Q: What does DFT-r2SCAN give for Si solute at the (11-21)[1-100] symmetrical tilt grain boundary in hcp Ru (substituting on the most compressed Ru site, one solute atom per 0.84 nm²) (remark: this method missed its lab check)?
A: The segregation energy ΔE_seg from a bulk Ru substitutional site (negative if bound) is -0.16 eV.